Computed values

formula  functional  remark  result
amorphous TiO2  r2SCAN+rVV10  a learned potential made the glass  electronic dielectric constant 5.67; static dielectric constant 31.5
amorphous Si oxynitride with 38% N  r2SCAN+rVV10  a learned potential made the glass; the cells have voids  density 2.68 g/cm³